First-principles data

With DFT-LDA, we obtain for orthorhombic MgB2 (magnesium diboride) (Cmmm, #65) a density of states within about 0.4 eV of the Fermi energy of 0.224 states/eV per atom.